- PdAg3 in P-6m2, (11-20) surface, 5.6 Å film: PBEsol vacuum work function 4.34 eV